Calculated properties

SnHgCu₂Te₄ [I4̄2m, no. 121], Si substituting for Cu (SiCu), 1 in 8
functional: optPBE-vdW
remark: doubtful: it includes the strain energy of another functional's geometry
substitution energy E_sub: 1.8 eV

Ru₃V [P6₃/mmc, no. 194], (101̄0) surface plane, 4.7 Å film
functional: r2SCAN+SOC
specific surface energy: 2.6 J/m²

PdRb₂F₂Cl₂ [Cmmm, no. 65], Br substituting for Cl (BrCl), 1 in 8
functional: vdW-DF3-opt1
remark: doubtful
calculated width of the largest electronic gap close to EF: 1.608 eV

Fe (iron) [Fm3̄m, no. 225], (111) surface plane, 9.8 Å film
functional: PET-OMat-S (machine-learned potential)
specific surface energy: 2.5 J/m²
observed: Fe (phase not stated): mean surface energy 2.1 J/m² (generally measured just below melting point)

Sn₄Ag₃MgBa₂ [C222, no. 21]
functional: r2SCAN meta-GGA
a: 6.716 angstrom
lattice constant b: 6.735 angstrom
lattice parameter c: 12.07 angstrom

Zn₃AgPt₁₂ [P4/mmm, no. 123], neutral Zn antisite on the Pt site (ZnPt) (site 2 of 5), 32-atom cell, from the pure elements
functional: PET-OMAD-S (machine-learned potential)
ΔEf: -0.7 eV

AgAuLa₂Mg₄ [Amm2, no. 38], (110) surface plane, 9.9 Å film
functional: WC
remark: doubtful: it includes the strain energy of another functional's geometry
specific surface energy: 1.3 J/m²

InZr₃C [C2/m, no. 12], (100) surface plane, 9.7 Å film
functional: r2SCAN meta-GGA
specific surface energy: 1.7 J/m²

Nb, (001) film, about 14 Å thick, with Ti for the outermost Nb
functional: HSE06 hybrid DFT
remark: doubtful
vacuum work function: 4.0 eV

NbLa₃O₇ [C222₁, no. 20], Sr substituting for La (SrLa) (6-fold site), 8.33% Sr
functional: r2SCAN meta-GGA
a: 7.794 angstrom
lattice constant b: 11.04 angstrom
lattice parameter c: 7.839 angstrom
average of the 6 shortest interatomic distances from the doping site: 2.615 angstrom
change in average atomic volume: 0.294 %

ordered In₀.₆Al₀.₄Sb₀.₂As₀.₈ [Cm, no. 8]
functional: r2SCAN meta-GGA
V/N: 27 Å^3/atom

Nb₅Te₄ [I4/m, no. 87], Sc substituting for Nb (ScNb) (7-fold site), 1 in 15
functional: vdW-DF2
remark: doubtful: it includes the strain energy of another functional's geometry
substitution energy E_sub: -4.8 eV

AlMo [P4/nmm, no. 129], (100) surface plane, 4.8 Å film
functional: HSEsol
electronic DOS in a window of about ±0.2 eV centered on the Fermi energy: 0.590 states/eV per atom

Ni₂PtCo₃ [I4₁/amd, no. 141]
functional: GGA-PBEsol
bulk modulus B: 240 GPa

PtSr₂H₄ [I4/mmm, no. 139]
functional: r2SCAN meta-GGA
a: 3.836 angstrom
lattice parameter c: 13.97 angstrom

Ta5Nb3N12 [Pm]
functional: GGA-PBEsol
calculated energy gap: 0.0 eV